Ta(NMe2)5 adsorbed on GaN(0001), with NH2 on three in four of the top Ga atoms and NH3 on the rest, intact molecule, surface coverage 0.95 nm^-2 by r²SCAN+rVV10 (remark: not checked against measurements; the slab has an unscreened polarization field) → binding energy to the surface (negative if bound) -0.82 eV
CH3 adsorbed on Ru(0001) precovered with 5.9 CO per nm², 1.02 nm² cell by optB88-vdW//rev-vdW-DF2 (remark: the same calculation in rev-vdW-DF2 missed its lab check on clean surfaces) → ΔE_ads (negative for stable adsorption) -2.35 eV, ΔE_ads relative to the clean surface (positive = weaker adsorption) -0.02 eV
Ir(CH₂CHCH₂)₃ adsorbed on the Ir(111) surface precovered with 3.7 × 10^14 NH/cm², in-plane cell area 1.61 nm² by optB88-vdW//rev-vdW-DF2 (remark: the same calculation in rev-vdW-DF2 missed its lab check on clean surfaces; the layer rearranges into a lower form than its reference; the search may have missed a lower arrangement of the layer) → ΔE_ads (negative for stable adsorption) -0.82 eV
RhCl(CO)2 adsorbed on Rh(211) precovered with 7.5 CH3 per nm², 1.07 nm² cell by RPBE//rev-vdW-DF2 (remark: the same calculation in rev-vdW-DF2 missed its lab check on clean surfaces; the layer rearranges into a higher form than its reference, and a lower one may exist) → ΔE_ads (negative for stable adsorption) 0.96 eV
HfCp(NMe2)3 adsorbed on hydroxylated β-Ga2O3(010), with 5.8 terminal OH and 5.8 bridging OH per nm², intact molecule, surface coverage 0.73 nm^-2 by RPBE-D3//r²SCAN+rVV10 (remark: not checked against measurements; at best metastable, as a reacted form is lower in r2SCAN+rVV10) → binding energy to the surface (negative if bound) -1.13 eV
ZrCl4 adsorbed on GaAs(100)-(2×2), ending in As dimers with one H each, coverage 0.78 per nm², intact by rev-vdW-DF2//r²SCAN+rVV10 (remark: not checked against measurements) → binding energy to the surface (negative if bound) -0.75 eV
acetic acid adsorbed on Si(111), with one F on each top Si atom, coverage 0.87 per nm², intact by rev-vdW-DF2//r²SCAN+rVV10 (remark: not checked against measurements; an idealized termination) → binding energy to the surface (negative if bound) -0.51 eV
SiMeCl3 adsorbed on bare monoclinic HfO2(-111), intact molecule, surface coverage 0.76 nm^-2 by RPBE-D3//r²SCAN+rVV10 (remark: not checked against measurements; at best metastable, as a reacted form is lower in r2SCAN+rVV10) → binding energy to the surface (negative if bound) -0.97 eV
Co(Me-amd)2 adsorbed on Co/Si-terminated CoSi(100) precovered with 10.2 H per nm², 1.56 nm² cell, Me-amd: N,N'-dimethylacetamidinate by RPBE//rev-vdW-DF2 (remark: the same calculation in rev-vdW-DF2 missed its lab check on clean surfaces) → ΔE_ads (negative for stable adsorption) -0.52 eV, ΔE_ads relative to the clean surface (positive = weaker adsorption) 1.91 eV
N₂H₄ adsorbed on the Mo(321) surface precovered with 3.6 × 10^14 N(CH₃)₂/cm², in-plane cell area 1.11 nm² by RPBE//rev-vdW-DF2 (remark: the same calculation in rev-vdW-DF2 missed its lab check on clean surfaces) → ΔE_ads (negative for stable adsorption) 0.02 eV, ΔE_ads relative to the clean surface (positive = weaker adsorption) 1.15 eV
RuO₄ on I-precovered (4.1 I/nm²) Ru/Si-terminated CsCl-type RuSi(110), in-plane cell area 0.97 nm² by RPBE//rev-vdW-DF2 (remark: the same calculation in rev-vdW-DF2 missed its lab check on clean surfaces; the surface itself rearranges; the layer rearranges into a higher form than its reference, and a lower one may exist) → ΔE_ads (negative for stable adsorption) -1.47 eV, ΔE_ads relative to the clean surface (positive = weaker adsorption) 1.68 eV
Ti(CH3)Cl3 adsorbed on Si/Ti-terminated Ti5Si3(0001) by RPBE//rev-vdW-DF2 (remark: the same calculation in rev-vdW-DF2 missed its lab check; the program warned about an electronic state; some starts fell apart, so it may be short-lived) → ΔE_ads (negative for stable adsorption) -1.39 eV, E_f (vs. Ti(s), CH₄(g), HCl(g), H₂(g)) -4.21 eV